First-principles data

## monoclinic LaSbO3 (P21/m)
RPBE results
electron effective mass m*: 2.12 m_0

## orthorhombic FeCo3 (Cmmm), +2.4% biaxial strain parallel to (001)
DFT-LDA results
net spin moment: 1.55 μB/atom